Computed values

With r2SCAN+rVV10 with dielectric-dependent hybrid r2SCAN band edges, we obtain for the tetragonal ZnSnSb2(110)/cubic CdSe(110) heterojunction (remark: not checked against measurements) a barrier height for holes going from the film to the substrate of 1.63 eV and a barrier height for electrons going from the substrate to the film of 0.20 eV.

With r2SCAN+rVV10 with HSE06 band edges, we obtain for the tetragonal Cu2ZnGeTe4(001)/monoclinic Ga2O3(100) heterojunction a barrier height for holes going from the film to the substrate of 3.19 eV and a barrier height for electrons going from the substrate to the film of -0.59 eV.